At the r2SCAN meta-GGA level, calcite-type SrCO3 [R-3c] (-3% uniaxial strain along [1-100]) shows an energy difference ΔE with respect to the unstrained lattice of 2.341 meV per atom and a uniaxial stress (tension positive) of -1.579 GPa. At the SevenNet-0 (machine-learned potential) level, tetragonal ordered KI$_{0.5}$Br$_{0.5}$ [P4/mmm, no. 123] shows a B$_{0}$ of 15 GPa. According to r2SCAN meta-GGA, cubic CoTa [Pm-3m, no. 221] has a magnetization M of 0.00 Bohr magnetons per atom. According to DFT (PBEsol), hexagonal NiCsCl$_{3}$ [P6$_{3}$/mmc, no. 194] (+1.2% uniaxial strain along [0001]) has a largest atomic spin magnetic moment of 1.446 μB, an energy difference ΔE with respect to the unstrained lattice of 0.562 meV per atom and a uniaxial stress (tension positive) of 0.635 GPa. In experiments on unstrained NiCsCl3 (P63/mmc), the ordered moment is 1.04 μB (for Ni, neutron scattering). At the LAK level, hexagonal Cu$_{2}$La [P6/mmm, no. 191] (at 4.5 GPa) shows a N(E) within ~0.2 eV of E$_{F}$ of 0.567 states/eV per atom and a Fermi velocity averaged over the Fermi surface of 5.628 10⁵ m/s. At the r2SCAN meta-GGA level, trigonal C$_{5}$Si [P3m1, no. 156] (-1.5% biaxial strain in the (0001) plane) shows a hole effective mass (harmonic mean over directions) of 0.508 m_e, an energy difference ΔE with respect to the unstrained lattice of 8.762 meV per atom and a mean in-plane stress (negative in compression) of -12.96 GPa. At the DFT-LDA level, tetragonal SnHfPb$_{2}$O$_{6}$ [P4/mmm, no. 123] shows a computed direct band gap of 2.399 eV. According to r²SCAN+rVV10, tetragonal ordered Ti$_{0.25}$Zr$_{0.75}$O$_{2}$ [I4/mmm, no. 139] (at 6 GPa) has a volume per atom of 10.3 Å^3/atom. At the vdW-DF-cx level, cubic Cu [Fm-3m, no. 225] shows a B$_{0}$ of 173 GPa. Experiment gives it a bulk modulus of 140 GPa (fcc). At the MACE-MPA-0+D3(BJ) (machine-learned potential) level, orthorhombic In$_{5}$PAs$_{2}$Sb$_{2}$ [Imm2, no. 44] (-1.5% biaxial strain in the (001) plane) shows an energy difference ΔE with respect to the unstrained lattice of 2.076 meV per atom and a mean in-plane stress (negative in compression) of -0.736 GPa. At the SevenNet-l3i5 (machine-learned potential) level, cubic Pd$_{3}$Co [Pm-3m, no. 221] shows a formation energy from the elements of 0.04 eV/atom. According to DFT (PBE), orthorhombic Sn$_{8}$CuPd [C222, no. 21] (+2.4% uniaxial strain along [100], other dimensions held) has a N(E) within ~0.2 eV of E$_{F}$ of 0.428 states/eV per atom and a uniaxial stress (tension positive) of 1.588 GPa.